DFT results

1. monoclinic Li3Pb2USe6 (space group C2/m, #12): r2SCAN+rVV10 U-site μ_spin magnitude (incl. SOC) 1.23 μ_B
2. monoclinic Hf4Mn3Rh (space group P2/m, #10): r²SCAN Rh-site μ_spin magnitude (incl. SOC) 0.19 μ_B
3. trigonal K3TlNp2O9 (space group P-3m1, #164): r²SCAN Np-site μ_spin magnitude (incl. SOC) 0.95 μ_B
4. LaPuZn2Sb2O2 (space group P4mm): r²SCAN Pu-site μ_spin magnitude (incl. SOC) 4.20 μ_B
5. hexagonal Ta2VMn3 (space group P63/mmc, #194): r²SCAN V-site μ_spin magnitude (incl. SOC) 1.09 μ_B, Mn-site μ_spin magnitude (incl. SOC) 2.41 μ_B
6. orthorhombic BaSrMnTe3 (space group Cmcm, #63): r2SCAN+rVV10 Mn-site μ_spin magnitude (incl. SOC) 4.30 μ_B
7. MnPdAuAl (space group F-43m): r²SCAN Mn-site μ_spin magnitude (incl. SOC) 4.11 μ_B, spin contribution to the total magnetic moment with SOC 4.29 μB per formula unit
8. cubic Pu2Zr2O7 (space group Fd-3m, #227): r²SCAN Pu-site μ_spin magnitude (incl. SOC) 4.22 μ_B, spin contribution to the total magnetic moment with SOC 9.72 μB per formula unit
9. monoclinic Rb2TlCeSe4 (space group P2/m, #10): r2SCAN+rVV10 Ce-site μ_spin magnitude (incl. SOC) 0.73 μ_B
10. trigonal RbAgSbCl6 (space group P312, #149): r2SCAN+rVV10 Sb-site μ_spin magnitude (incl. SOC) 0.19 μ_B
11. orthorhombic TiI2Cl (space group Amm2, #38): r2SCAN+U+rVV10 Ti-site μ_spin magnitude (incl. SOC) 0.80 μ_B
12. C8H12Cl6N4O2Re (space group P21/c): r2SCAN+rVV10 Re-site μ_spin magnitude (incl. SOC) 1.77 μ_B, spin contribution to the total magnetic moment with SOC 2.94 μB per formula unit
13. orthorhombic MnNi14Ir (space group Amm2, #38): r²SCAN Mn-site μ_spin magnitude (incl. SOC) 3.44 μ_B, Ir-site μ_spin magnitude (incl. SOC) 0.45 μ_B, spin contribution to the total magnetic moment with SOC 14.22 μB per formula unit
14. tetragonal NpCr2Si2 (space group I4/mmm, #139): r²SCAN Np-site μ_spin magnitude (incl. SOC) 3.24 μ_B, spin contribution to the total magnetic moment with SOC 3.38 μB per formula unit
15. orthorhombic TaVGa (space group Imma, #74): r²SCAN V-site μ_spin magnitude (incl. SOC) 0.66 μ_B
16. orthorhombic TlCuPu2S4 (space group Cmcm, #63): r²SCAN Pu-site μ_spin magnitude (incl. SOC) 4.53 μ_B
17. orthorhombic FeNbTe4 (space group Pmn21, #31): r2SCAN+rVV10 Nb-site μ_spin magnitude (incl. SOC) 0.29 μ_B, spin contribution to the total magnetic moment with SOC 1.11 μB per formula unit
18. trigonal RbMnPuO6 (space group P312, #149): r2SCAN+U Mn-site μ_spin magnitude (incl. SOC) 2.58 μ_B, Pu-site μ_spin magnitude (incl. SOC) 1.24 μ_B, spin contribution to the total magnetic moment with SOC 3.95 μB per formula unit
19. trigonal K2RaMnV2O8 (space group P-3m1, #164): r2SCAN+U Mn-site μ_spin magnitude (incl. SOC) 4.23 μ_B, spin contribution to the total magnetic moment with SOC 5.00 μB per formula unit
20. hexagonal Ta2CrB6 (space group P6/mmm, #191): r²SCAN Cr-site μ_spin magnitude (incl. SOC) 2.39 μ_B, spin contribution to the total magnetic moment with SOC 2.36 μB per formula unit
21. rhombohedral Hf2Mn3Ir (space group R-3m, #166): r²SCAN Mn-site μ_spin magnitude (incl. SOC) 3.09 μ_B
22. monoclinic MnTaSe4 (space group C2/m, #12): r2SCAN+rVV10 Mn-site μ_spin magnitude (incl. SOC) 3.72 μ_B, Ta-site μ_spin magnitude (incl. SOC) 0.19 μ_B, spin contribution to the total magnetic moment with SOC 3.88 μB per formula unit
23. orthorhombic Li2PaSe3 (space group Immm, #71): r2SCAN+rVV10 Pa-site μ_spin magnitude (incl. SOC) 0.89 μ_B
24. rhombohedral Pa3UO8 (space group R-3m, #166): r²SCAN Pa-site μ_spin magnitude (incl. SOC) 0.38 μ_B, U-site μ_spin magnitude (incl. SOC) 1.98 μ_B, spin contribution to the total magnetic moment with SOC 3.99 μB per formula unit
25. hexagonal UFeGa (space group P-62m, #189): r²SCAN U-site μ_spin magnitude (incl. SOC) 1.93 μ_B, Fe-site μ_spin magnitude (incl. SOC) 2.12 μ_B, spin contribution to the total magnetic moment with SOC 0.44 μB per formula unit
26. RbMnSnBr5 (space group C2/c): r2SCAN+U+rVV10 Mn-site μ_spin magnitude (incl. SOC) 4.42 μ_B
27. monoclinic Ag3OsBr6Cl2 (space group C2/m, #12): r2SCAN+rVV10 Os-site μ_spin magnitude (incl. SOC) 1.24 μ_B
28. Mg2ZrSn (space group P4/mmm): r²SCAN Zr-site μ_spin magnitude (incl. SOC) 0.37 μ_B
29. orthorhombic Co2Rh3Ir3 (space group Immm, #71): r²SCAN Co-site μ_spin magnitude (incl. SOC) 2.04 μ_B, spin contribution to the total magnetic moment with SOC 4.78 μB per formula unit
30. cubic KReCl6 (space group F-43m, #216): r2SCAN+rVV10 Re-site μ_spin magnitude (incl. SOC) 1.19 μ_B, spin contribution to the total magnetic moment with SOC 1.94 μB per formula unit
31. triclinic RbHg2TiBr8 (space group P-1, #2): r2SCAN+U+rVV10 Ti-site μ_spin magnitude (incl. SOC) 0.86 μ_B
32. tetragonal UFeGa5 (space group P4/mmm, #123): r²SCAN U-site μ_spin magnitude (incl. SOC) 2.07 μ_B, Fe-site μ_spin magnitude (incl. SOC) 2.26 μ_B